delta-tungsten mononitride (P-6m2) / PBE / ΔEf -0.1 eV atom⁻¹; vs experimental value: formation enthalpy -24.5 kJ/mol (δ, WC-type, 298 K)
In4Se3S (P-3m1), P-3m1 ordered phase, 17% dissimilar pairs / rev-vdW-DF2 / ΔEf -0.5 eV atom⁻¹
L21 TmAu2In / PET-OMat-S (machine-learned potential) / ΔEf -0.7 eV atom⁻¹
MoCu5 (R-3c) / PBE / ΔEf 0.3 eV atom⁻¹
EuCuCd4 (P-62m) / PBE+U / ΔEf -0.2 eV atom⁻¹
Al3PAs2 (Imm2) / PBEsol+D3(BJ) / ΔEf -0.4 eV atom⁻¹
wurtz-stannite AgCd2GaS4 / PBEsol / ΔEf -0.6 eV atom⁻¹
PbSi5 (P3m1) / rSCAN (remark: doubtful: it includes the strain energy of another functional's geometry) / ΔEf 0.3 eV atom⁻¹
In2Al (I4/mmm) / PET-OMat-S (machine-learned potential) / ΔEf 0.1 eV atom⁻¹
HgZnS2 (P3m1) / PBE+D3(BJ) / ΔEf -0.5 eV atom⁻¹
PdAgSn8 (C222) / MACE-MPA-0 (machine-learned potential) / ΔEf -0.1 eV atom⁻¹
NiNb2Se6 (P42/mnm) / PBE / ΔEf -0.5 eV atom⁻¹
LaAlSc2O6 (P4/mmm) / LAK (remark: doubtful: it includes the strain energy of another functional's geometry) / ΔEf -2.7 eV atom⁻¹
HfTi2VSi4 (Pmmm) / PBE / ΔEf -0.4 eV atom⁻¹
NaLiCr2F8 (Immm) / r²SCAN+rVV10 (remark: doubtful: it includes the strain energy of another functional's geometry) / ΔEf -3.1 eV atom⁻¹
FeIr2NbO8 (Imm2) / PBEsol / ΔEf -1.5 eV atom⁻¹